monoclinic HfO2 [P2_1/c], nearest-neighbor F_i–Lu_Hf pair by r2SCAN (remark: the host may rearrange around Lu_Hf–F_i(-1); Lu_Hf–F_i can rearrange into a lower defect; the host may rearrange around F_i(0); F_i can rearrange into a lower defect) → pair binding energy (positive if bound) for Lu_Hf′ + F_i^{×} -> (Lu_Hf–F_i)′ 0.46 eV